Computed values

We ran r2SCAN on H at an interstitial site neighboring a substitutional Sn impurity at the In site in CuAu-type In$_{0.5}$Ga$_{0.5}$As (In and Ga in alternate (001) planes (the real alloy is mostly random), charge 0) (remark: such values missed their lab check, which had only other elements; one k-point can split like atoms by about 0.3 eV) and found that its initial-state In 3d binding-energy shift from the perfect crystal (one atom 3.0 Å from the defect's centre) is -0.04 eV, its initial-state Ga 2p binding-energy shift from the perfect crystal (mean over 2 atoms 3.1 Å from the defect's centre) is 0.01 eV, its initial-state Ga 2p binding-energy shift from the perfect crystal (mean over 2 atoms 4.4 Å from the defect's centre) is -0.01 eV and its initial-state In 3d binding-energy shift from the perfect crystal (mean over 2 atoms 4.4 Å from the defect's centre) is 0.04 eV.